Simulation summary

scandium cobalt germanide (Sc$_4$Co$_7$Ge) (P$\bar{3}$m1), (01$\bar{1}$3)-oriented surface / r²SCAN / specific surface energy: 1.90 J/m2